SiH4 adsorbed on Si-terminated CoSi2(111) precovered with 0.7 iPr-dad per nm², 1.49 nm² cell, iPr-dad: 1,4-diisopropyl-1,4-diazabutadiene | rev-vdW-DF2 (remark: this method missed its lab check on clean surfaces; the clean surface's cell may differ in width) | change in adsorption energy from the clean surface (positive if weaker) -0.06 eV
a-InZnO (In:Zn = 2:1), O atom (bonded to 2 In and 1 Zn at 2.06 to 2.11 Å), defect-free, quenched sample 7 | r²SCAN (remark: such values missed their lab check; a learned potential made the glass) | quadrupole coupling C_Q of ¹⁷O -1.75 MHz | field-gradient asymmetry η 0.55
a-InGaO (In:Ga = 3:1), In atom (with a share of the trapped electrons; neighbours O at 2.04, 2.10, 2.12, 2.24 and 2.37 Å; nearest metal Ga at 3.12 Å; 2.25 Å from the defect) at an O vacancy (charge 0; the missing O was bonded to 2 In and 2 Ga; nearest metals Ga at 1.7 Å, In at 2.3 Å, Ga at 2.4 Å, In at 2.5 Å and Ga at 3.5 Å) | r²SCAN (remark: not checked against measurements; a learned potential made the glass; the structure isn't a minimum in HSE06; it may ionize in a larger cell; with the core hole its sign may differ) | initial-state In 1s binding-energy shift (relative to its element's mean in the defect-free film) 0.31 eV | initial-state In 1s binding-energy shift (relative to the same atom without the defect) 0.54 eV
amorphous InGaZnO_x (In/Ga/Zn molar ratio 3/2/1), In atom (bonded to 6 O; 3.40 Å from the defect) (the lower in coupling of 2 such) at an O vacancy holding one H (charge +1; as H on metal; the missing O was bonded to 2 In and 1 Ga; nearest metals In at 1.9 Å, In at 2.1 Å, Ga at 2.7 Å, Ga at 3.1 Å and Ga at 3.4 Å) | LAK on r²SCAN geometries (remark: such values missed their lab check, which had only other elements; a learned potential made the glass) | quadrupole coupling C_Q of ¹¹⁵In -278 MHz
HfSiO4 (I41/amd, No. 141), La at the Hf position next to Ti at the Hf position (La_Hf–Ti_Hf), in its lowest form at each charge | DD-r²SCAN (remark: the supercell may bias an open shell's anisotropy; not checked against measurements) | lowest principal value of the elastic dipole (positive if it expands the crystal) (charge +1, Fermi level at the valence band top) 15.9 eV | middle principal value of the elastic dipole (positive if it expands the crystal) (charge +1, Fermi level at the valence band top) 17.5 eV | highest principal value of the elastic dipole (positive if it expands the crystal) (charge +1, Fermi level at the valence band top) 28.3 eV
interstitial O in amorphous In-Ga-Zn oxide (In:Ga:Zn = 1:2:1), at a site where it rests at charge 0 as a peroxide ion, with O bonded to Ga at 1.87 Å, Zn at 2.22 Å, and O bonded to Zn at 1.96 Å, In at 2.15 Å | r²SCAN (remark: a learned potential made the glass; not checked against measurements, and a related check on crystals missed; the RPA puts such levels lower in energy; one site in one model; includes a lasting rearrangement of the glass) | transition level below conduction band (0/-2) 0.95 eV
bixbyite In2O3 (Ia-3), Pd on In's site, charge 0, spin 1/2, on the In site with 6 O at a mean 2.18 Å, about Ci symmetry, nucleus: Pd with 6 O at 2.06 to 2.27 Å, part of the defect and with the most spin | PBEsol on HSE06 geometries | net spin on the atom (in its Voronoi cell) 0.554 electrons
aqueous oxidation of the Si-As bond of SiF3-AsH2 (a cluster model of arsenic-doped silicon) by HO2⁻, 3 further explicit waters, etchant at 1 mol/L, multistep oxidation | LC-ωPBE-D3(BJ)/SMD//B3LYP-D4 (remark: this method missed its lab check; no saddle was found, so a constrained structure stands in for it; in ωB97M-V/SMD it lies below a neighboring minimum, so is no barrier from that side) | Gibbs energy of the first transition state relative to the separated reactants (Si-O forms, 25 °C) 23.2 kJ/mol